We ran the spin-polarised Bethe-Salpeter equation (on G0W0's levels from HSE06) on MgV2Si4O10(OH)F (P1) and found that its E_dd (lowest exciton, BSE) is 1.09 eV.